Calculations on one impact of a neutral 50 eV Ar atom on mixed H/Cl-terminated Si(111) obtained by exchanging 5.2 H per nm² for Cl on the fully H-capped top Si atoms (normal incidence, aim point 0.1 Å from the highest-lying Si, line–atom distances 0.10 Å (H, 1.5 Å above top) and 0.10 Å (Si, at top), 0 K slab, at the peak of the force on the projectile) with RPBE on r2SCAN geometries (remark: not checked against measurements; one trajectory, not a mean) yield a potential energy with respect to the substrate at rest and the projectile at infinite separation of 12.86 eV.